rev-vdW-DF2 predicts that the reaction CH3CH(CH3)NCCH3* → CH3CH(CH3)NCCH2* + H* on Ni/Si-terminated NiSi(111) has a C-H bond length in the transition state (breaking bond) of 1.54 Å, an abs(ν_imag) at the TS, rigid slab of 1057 cm^-1, a q_Bader(ads) at the TS of -1.36 e and a ZPE correction to E_a,fwd of -0.18 eV. ωB97M(2)//PBE0-D3(BJ) predicts that the gas-phase reaction GaH2(SiH3) → GaH(SiH3) + H (remark: not checked against measurements) has a bond dissociation enthalpy, ΔH_298 of 330.1 kJ/mol. r²SCAN+rVV10 predicts that perovskite SrHfO3 ((001) film at -1% biaxial strain, space group P21/m) (remark: not checked against measurements) has an elastic strain energy relative to the stress-free state of 14.0 meV per formula unit and an average in-plane stress σ_avg (> 0 for tension) of -3.4 GPa. r²SCAN+rVV10 gives (Zn, Si)-codoped w-AlN with Zn on 16.7% and Si on 16.7% of cation sites ((0001) layer biaxially strained by -3%, one Al32Zn8Si8N48 quasirandom cell, no configurational averaging) a Q_Bader(Al), mean of 2.50 e, a Q_Bader(Zn), mean of 1.10 e, a Q_Bader(Si), mean of 3.17 e and a Q_Bader(N), mean of -2.38 e. HISS predicts that an O vacancy near the interface of amorphous Al2O3 on amorphous InGa3Zn2O8 (0.7 Å into the amorphous Al2O3 from interface 1, at a site bonded to 3 Al) (remark: one site in one model; one charge is only metastable; the same calculation in HSE06 missed its lab check) has an E(+1/0) − E_V, with E_V of amorphous InGa3Zn2O8 of 4.08 eV. r²SCAN + T-matrix and Boltzmann transport predicts that a Sn_As center in gallium arsenide (net charge -1 per defect, number density 1 x 10^20/cm^3, scattering by free charge carriers excluded) (remark: this method missed its lab check on dopants that give free carriers) has an average mass-only phonon-defect scattering rate at 0.5 THz of 0.0044 ns⁻¹, an average mass-only phonon-defect scattering rate at 1 THz of 0.091 ns⁻¹, an average mass-only phonon-defect scattering rate at 1.5 THz of 0.81 ns⁻¹, an average mass-only phonon-defect scattering rate at 2 THz of 6.7 ns⁻¹, an average mass-only phonon-defect scattering rate at 3 THz of 4.8 ns⁻¹ and an average mass-only phonon-defect scattering rate at 4 THz of 2.5 ns⁻¹. r²SCAN+rVV10 gives tetragonal (P42/nmc) ZrO2 with Y on 12.5% of the cation sites and compensating vacancies on 3.12% of the O sites, with the dopants clustered on neighbouring sites (no applied stress or strain, modeled with a Zr28Y4O62 cell) a Q_Bader(Y), mean of 2.26 e, a Q_Bader(Zr), mean of 2.69 e and a Q_Bader(O), mean of -1.36 e. DFT-HSE06 predicts that a N_O center in cubic yttria (charge +2, spin 1/2, about C1 symmetry, nucleus: Y with 5 O at 2.17 to 2.28 Å and 1 N at 2.55 Å, 2.55 Å from the atom with the most spin, mean of 2 alike) (remark: the isotropic part lacks core polarization) has a ⁸⁹Y Fermi contact coupling a_iso of -13.9 MHz and an anisotropic ⁸⁹Y hyperfine parameter b (A∥ = a + 2b) of -2.91 MHz. rev-vdW-DF2 predicts that NH3* + Cl* → NH2* + HCl* on Mo(321) (remark: not checked against measurements) has a ΔE_rxn (species adsorbed separately) of 1.47 eV. PBE0-D3(BJ)//ωB97X-D3(BJ) gives the gas-phase ion-pair formation e⁻ + ZrCl3(SMe) → ZrCl2(SMe)⁺ + Cl⁻ + e⁻ (remark: not checked against measurements) a thermochemical threshold at 0 K of 8.62 eV. RPBE//r²SCAN+rVV10 predicts that Rh(100) slab, initially bare, with O surface coverage of 0.9 atoms per square nanometre (surface area of 1.15 nm² per cell) (remark: r2SCAN+rVV10 missed its lab check on level shifts) has a work function of 4.99 eV and a ΔΦ relative to the unmodified surface of 0.06 eV. ωB97M-V//ωB97X-D3(BJ) gives the gas-phase dissociation EtCOMe⁺ → CH3CO + C2H5⁺ (parent molecule: 2-butanone) (remark: not checked against measurements) a ΔE_diss(0 K) of 2.14 eV. optB86b-vdW predicts that a bilayer of WSSe (S-W-Se from the bottom) on MoSSe (Se-Mo-S from the bottom) in AbA BcB stacking (stacking sequence read from the bottom up, capital letters denote anions, lattice-matched by strain) (remark: not checked against measurements) has a Δφ (electrostatic potential in vacuum, above minus below) of -52.7 mV, an interlayer shear mode (SM) frequency for rigid layers of 17.9 cm^-1 and a rigid-layer breathing mode frequency of 30.2 cm^-1. ωB97M-V//ωB97X-D3(BJ) predicts that I atom loss from the rearranged gas-phase SiHClI2⁺ ion to give SiHClI⁺ (remark: not checked against measurements) has a ΔE_diss(0 K) of 1.14 eV. DFT-PBEsol gives carbon migration along a Σ5 [001](210) symmetric tilt grain boundary of bcc-Nb (remark: the same calculation in r2SCAN missed its lab check) an energy change on segregation from the lowest-energy site in bulk Nb (negative if energetically favourable) of -0.93 eV. PBEsol ΔSCF on r²SCAN+rVV10 geometries predicts that a surface Ru atom (bonded to 2 H and 9 Ru, and to C of the adsorbate; 0.1 Å above the adsorbate-free surface's top heavy atom) beside reacted 3-hexyne (turned into C6H11 (with H from the slab, on H and Ru)) on H-covered Ru(0001) (θ = 1 ML, fcc sites) (adsorbate coverage of 0.99 per nm²) (remark: its lab check passed, but had no case like this; other products may be lower) has a Ru 3d5/2 core-level binding energy relative to E_F (calibrated against one experimental peak) of 279.82 eV and a XPS chemical shift of Ru 3d5/2 from the substrate component of -0.17 eV.